Calculated properties

Compound; Space group; Method; D(E) averaged from about 0.4 eV below to about 0.4 eV above EF [states/eV per atom]
orthorhombic WTi3O8; Cmmm, orthorhombic; WC; 0.488